Within TASK, an O vacancy with added NH near the interface of amorphous HfO2 on amorphous InGaZn4O7 (0.6 Å into the amorphous InGaZn4O7 from interface 1) (remark: one site in one model; one charge is only metastable; the glass itself may hold the carrier; the same calculation in HSE06 missed its lab check) is found to have a (+1/0) charge transition level above the VBM of amorphous InGaZn4O7 of -0.32 eV. missing O atom near the interface of amorphous Al2O3 with amorphous InGaZn4O7 (0.1 Å into the amorphous Al2O3 from interface 1, at a site bonded to 2 Al + 2 Zn) was studied in HSE06 (remark: one site in one model; one charge is only metastable; a nearby site is lower; a lower state of another sort isn't counted; not converged with the cell's size; a lower structure may be missing; this method missed its lab check), where its (+2/+1) charge transition level above the VBM of amorphous InGaZn4O7 equals 3.27 eV, its thermodynamic transition level (+2/+1), energy below the conduction band minimum of amorphous InGaZn4O7 equals -0.80 eV, its (+2/+1) charge transition level above the VBM of amorphous Al2O3 equals 3.13 eV, its thermodynamic transition level (+2/+1), energy below the conduction band minimum of amorphous Al2O3 equals 2.31 eV, its (+2/0) charge transition level above the VBM of amorphous InGaZn4O7 equals 2.76 eV and its thermodynamic transition level (+2/0), energy below the conduction band minimum of amorphous InGaZn4O7 equals -0.28 eV.